GGA-PBEsol predicts that the band of the Si-C stretch of CH3 bonded to Si (mixed with the rock of CH3 bonded to Si; 3 modes per cell) at the reacting site after the step N-H* + SiMe3(NMe2) → N-SiMe3* + HNMe2 on β-Si$_3$N$_4$(10-10) with surface densities of 4.5 nm⁻² for NH$_2$ and 4.5 nm⁻² for NH (supercell cross-section 1.3 nm²) (remark: such values missed their lab check in r2SCAN+rVV10; the product may have lower forms) has a harmonic wavenumber (intensity-weighted mean) of 665 cm-1.